First-principles data

We ran r²SCAN+rVV10 on AgHgCl4 [P21/c] and found that its formation enthalpy is -0.7 eV/atom.

We ran DFT-r2SCAN on LaRu3Ga2 [P6/mmm] (no spin) and found that its formation enthalpy is -0.3 eV/atom.

When Sr5Cu2F12 [I4/mmm] is calculated with r²SCAN+rVV10, the formation enthalpy is -3.6 eV/atom.

We ran DFT-PBE on Ag1 K1 Se1 [Cmcm, no. 63] and found that its formation enthalpy is -0.7 eV/atom.